Simulation summary

WC predicts that Bi<sub>10</sub>La<sub>6</sub>NbTi (P-31m) has an average DOS within approximately ±0.4 eV of the Fermi level of 0.595 states/eV per atom.

HSE06 gives Ti4CoCu8Al3 (P4/mmm) (-0.8% biaxial strain in the (001) plane) (remark: doubtful: the cells may be in different spin or electronic states, so their differences needn't come from the stated change) an average DOS within approximately ±0.4 eV of the Fermi level of 0.380 states/eV per atom, a DOS spin polarization near E<sub>F</sub> of 8.96 % and a maximum atom-resolved spin moment of 2.083 μB.

PBEsol predicts that Cr5Ge3C (P63/mcm) has an average DOS within approximately ±0.4 eV of the Fermi level of 0.960 states/eV per atom, a DOS spin polarization near E<sub>F</sub> of -0.17 % and a maximum atom-resolved spin moment of 0.783 μB.

r²SCAN+SOC gives PdPtV (Fddd) an average DOS within approximately ±0.4 eV of the Fermi level of 0.741 states/eV per atom.

PBEsol predicts that PPd<sub>5</sub> (C2/m) (lattice parameters set to Pd<sub>5</sub>As values) has an average DOS within approximately ±0.4 eV of the Fermi level of 0.683 states/eV per atom.

r2SCAN predicts that CrN<sub>4</sub>Ta<sub>4</sub>W<sub>3</sub> (I4mm) ((001) plane strained biaxially by +3%, remaining dimensions unchanged) has an average DOS within approximately ±0.4 eV of the Fermi level of 0.320 states/eV per atom and a half-trace of the in-plane stress tensor (compression negative) of 21.16 GPa.

HSE12s gives Ni<sub>3</sub>Se<sub>4</sub> (Fd-3m) an average DOS within approximately ±0.4 eV of the Fermi level of 0.428 states/eV per atom.

LAK predicts that Mo<sub>4</sub>Si<sub>3</sub>W (I4/mcm) (+2.25% [100]/[001] shear strain) has an average DOS within approximately ±0.4 eV of the Fermi level of 0.591 states/eV per atom.

HSE06+D3(BJ) predicts that C<sub>6</sub>H<sub>8</sub>N<sub>8</sub>S<sub>8</sub> (C2/m) (at a pressure of 3 GPa) has an average DOS within approximately ±0.4 eV of the Fermi level of 0.100 states/eV per atom.

r²SCAN+D3(BJ) predicts that Nb<sub>2</sub>Pt<sub>3</sub>S<sub>4</sub>Se<sub>6</sub> (P3m1) (lattice parameters set to V<sub>2</sub>Pt<sub>3</sub>S<sub>4</sub>Se<sub>6</sub> values) has an average DOS within approximately ±0.4 eV of the Fermi level of 0.371 states/eV per atom.

r²SCAN+D3(BJ) predicts that Pt<sub>4</sub>S<sub>7</sub>Se<sub>3</sub>Ta (P3m1) has an average DOS within approximately ±0.4 eV of the Fermi level of 0.192 states/eV per atom.

HISS predicts that Hf2CoIn (P4/mmm) (spins alternating (100) planes) has an average DOS within approximately ±0.4 eV of the Fermi level of 0.549 states/eV per atom and a maximum atom-resolved spin moment of 1.739 μB.